{"formula": "NiSi(001) [Pnma] on TiNb3O6(11-20) [R-3]", "xc": "r2SCAN+rVV10", "shortest interfacial contact distance [angstrom]": 1.69, "interfacial dipole energy [eV]": 0.04}
{"formula": "I4/mmm NbPd3(101) on Pnna GeAsSe(001)", "xc": "r2SCAN+rVV10", "shortest interfacial contact distance [angstrom]": 2.44, "interfacial dipole energy [eV]": -1.22}
{"formula": "Ag2F(10-10) [P-3m1] on BaTiO3(11-20) [R3m]", "xc": "r2SCAN+rVV10", "shortest interfacial contact distance [angstrom]": 2.08, "interfacial dipole energy [eV]": -0.20}
{"formula": "SrSn(010) [Cmcm] on InSe(0001) [P-6m2]", "xc": "r2SCAN+rVV10", "shortest interfacial contact distance [angstrom]": 3.12, "interfacial dipole energy [eV]": -2.23}
{"formula": "P42/mnm TaO2(100) on P63/m Sr3GaN3(0001)", "xc": "r2SCAN+rVV10", "shortest interfacial contact distance [angstrom]": 1.81, "interfacial dipole energy [eV]": 2.20}
{"formula": "TaSi2(0001) [P6422] on MoTe2(0001) [P63/mmc]", "xc": "r2SCAN+rVV10", "shortest interfacial contact distance [angstrom]": 2.81, "interfacial dipole energy [eV]": -0.05}
{"formula": "Pd3B(010) [Pnma] on Te2O5(001) [P21]", "xc": "r2SCAN+rVV10", "shortest interfacial contact distance [angstrom]": 2.25, "interfacial dipole energy [eV]": -0.86}
{"formula": "ScPd3(100) [Pm-3m] on ZnRh2O4(100) [Fd-3m]", "xc": "r2SCAN+rVV10", "shortest interfacial contact distance [angstrom]": 1.96, "interfacial dipole energy [eV]": -0.79}
{"formula": "MnGa(001) [P4/mmm] on Si3Ge(110) [P-4m2] [diamond structure (100)]", "xc": "r2SCAN+rVV10", "shortest interfacial contact distance [angstrom]": 2.40}
{"formula": "TaSi2(0001) [P6422] on ZnSnF6(01-12) [R-3]", "xc": "r2SCAN+rVV10", "shortest interfacial contact distance [angstrom]": 1.78, "interfacial dipole energy [eV]": -1.76}
{"formula": "Tm(0001) [P63/mmc] on GaN(110) [F-43m]", "xc": "r2SCAN+rVV10", "shortest interfacial contact distance [angstrom]": 2.12, "interfacial dipole energy [eV]": -1.37}
{"formula": "TaTe4(100) [P4/mcc] on YCuS2(100) [Pnma]", "xc": "r2SCAN+rVV10", "shortest interfacial contact distance [angstrom]": 3.15, "interfacial dipole energy [eV]": -0.51}
{"formula": "Hf(0001) [P63/mmc] on Al2O3(0001) [R-3c]", "xc": "r2SCAN+rVV10", "shortest interfacial contact distance [angstrom]": 2.23, "interfacial dipole energy [eV]": 1.46}
{"formula": "Nb(100) [Im-3m] on ZrO2(100) [Pca21]", "xc": "r2SCAN+rVV10", "shortest interfacial contact distance [angstrom]": 2.02, "interfacial dipole energy [eV]": -0.56}
{"formula": "MoSi2(001) [I4/mmm] on B2O3(01-11) [P3121]", "xc": "r2SCAN+rVV10", "shortest interfacial contact distance [angstrom]": 1.68, "interfacial dipole energy [eV]": 0.30}
{"formula": "Al(111) [Fm-3m] on AgAlTe2(110) [I-42d]", "xc": "r2SCAN+rVV10", "shortest interfacial contact distance [angstrom]": 2.62, "interfacial dipole energy [eV]": -0.49}
{"formula": "VP(10-10) [P63/mmc] on CaTa4O11(10-12) [P6322]", "xc": "r2SCAN+rVV10", "shortest interfacial contact distance [angstrom]": 1.80, "interfacial dipole energy [eV]": 0.17}
{"formula": "WP2(111) [Cmc21] on Te(10-10) [P3121]", "xc": "r2SCAN+rVV10", "shortest interfacial contact distance [angstrom]": 2.66, "interfacial dipole energy [eV]": -0.03}
{"formula": "TaO2(100) [P42/mnm] on BaO2(001) [I4/mmm]", "xc": "r2SCAN+rVV10", "shortest interfacial contact distance [angstrom]": 2.59, "interfacial dipole energy [eV]": 0.05}
{"formula": "P63/mmc Tl(0001) on Pnma SnS(100)", "xc": "r2SCAN+rVV10", "shortest interfacial contact distance [angstrom]": 3.32, "interfacial dipole energy [eV]": -0.05}
{"formula": "Ta2C(01-11) [P-3m1] on As2SO6(001) [P21212]", "xc": "r2SCAN+rVV10", "shortest interfacial contact distance [angstrom]": 1.92, "interfacial dipole energy [eV]": -0.62}
{"formula": "ZrN(100) [Fm-3m] on Bi12GeO20(100) [I23]", "xc": "r2SCAN+rVV10", "shortest interfacial contact distance [angstrom]": 1.96}
{"formula": "Sb(0001) [R-3m] on OsSb2(010) [Pnnm]", "xc": "r2SCAN+rVV10", "shortest interfacial contact distance [angstrom]": 2.62, "interfacial dipole energy [eV]": -0.19}
{"formula": "YSb(100) [Fm-3m] on B2O3(01-11) [P3121]", "xc": "r2SCAN+rVV10", "shortest interfacial contact distance [angstrom]": 2.36, "interfacial dipole energy [eV]": 0.19}
{"formula": "WSi2(101) [I4/mmm] on AgGaTe2(110) [I-42d]", "xc": "r2SCAN+rVV10", "shortest interfacial contact distance [angstrom]": 2.47, "interfacial dipole energy [eV]": 0.83}
{"formula": "Nb(110) [Im-3m] on Sc2S3(001) [Fddd]", "xc": "r2SCAN+rVV10", "shortest interfacial contact distance [angstrom]": 2.52, "interfacial dipole energy [eV]": 0.38}
{"formula": "RuB2(110) [Pmmn] on SrBi2Ta2O9(110) [Cmc21]", "xc": "r2SCAN+rVV10", "shortest interfacial contact distance [angstrom]": 1.39, "interfacial dipole energy [eV]": 1.46}
{"formula": "NbP(101) [I41md] on GaSb(110) [F-43m]", "xc": "r2SCAN+rVV10", "shortest interfacial contact distance [angstrom]": 2.39, "interfacial dipole energy [eV]": 0.37}
{"formula": "CrO2(100) [P42/mnm] on BaS(100) [Fm-3m]", "xc": "r2SCAN+rVV10", "shortest interfacial contact distance [angstrom]": 2.56, "interfacial dipole energy [eV]": 1.85}
{"formula": "ScAl3(111) [Pm-3m] on TeO2(101) [P41212]", "xc": "r2SCAN+rVV10", "shortest interfacial contact distance [angstrom]": 1.78, "interfacial dipole energy [eV]": 0.97}
{"formula": "P6/mmm VB2(10-12) on P-1 In4Sn3O12(001)", "xc": "r2SCAN+rVV10", "shortest interfacial contact distance [angstrom]": 1.81, "interfacial dipole energy [eV]": -1.05}
{"formula": "Nb(110) [Im-3m] on CaSnO3(001) [Pnma]", "xc": "r2SCAN+rVV10", "shortest interfacial contact distance [angstrom]": 2.07, "interfacial dipole energy [eV]": 1.34}